Task: estimate the DFT-LDA result for a two-dimensional (2D) nanosheet of ordered W0.5Mo0.5S0.25Te1.75 (strained +1.5% along both in-plane axes) (remark: doubtful).
Answer: workfunction 4.7 eV

Q: What does GFN1-xTB (tight binding) give for ordered Sn0.25Si0.75 in P-4m2 ((001) plane strained biaxially by -1.5%)?
A: The lowest optical-branch frequency at the BZ center (negative for an imaginary mode) is 70.64 cm-1.